Computed values

Task: estimate the DFT (r2SCAN) result for orthorhombic Mg4Zn4S3O2SeTe2 [Pmm2].
Answer: nearest-neighbor distance averaged over Mg atoms 2.267 Å